DFT results

Zr4TaN4 in I4/m, (001) surface, 9.2 Å film / LDA / theoretical band gap 0.00 eV
tetragonal Cu₂BeI₄ in I4̄2m / r2SCAN / volume 29.7 Å³/atom
monoclinic ordered Pt₂Ge₀.₂Si₀.₈ in C2/m, (100) facet, 10.2 Å thin film / HSE06 / density of states within about 0.2 eV of the Fermi level 0.260 states/eV per atom
tetragonal Ga₃ZnAu₄La₂ in P4̄m2 / HISS / density of states within about 0.4 eV of the Fermi level 0.450 states/eV per atom